compound & space group & functional & largest atomic moment [μB] & magnetisation [T] \\
\hline
Fe1 O4 Ru1 & I4$_{1}$md & r²SCAN & 3.62 & 0.00 \\